Calculations on a Cl_N center in w-aluminium nitride (charge -1, spin 1/2, about Cs symmetry) with DD-PBE0 on HSE06 geometries yield a total aluminum spin population of 0.67 electrons, a total chlorine spin population of 0.07 electrons and a total nitrogen spin population of 0.26 electrons.
With DD-PBE0 on HSE06 geometries, we obtain for Mg_Al–V_Al in alpha-aluminium oxide (space group R3̄c) (charge -1, spin 1/2, about C1 symmetry) (remark: the ground state is unsure) a total aluminum spin population of -0.01 electrons, a total magnesium spin population of 0.00 electrons and a total oxygen spin population of 1.01 electrons.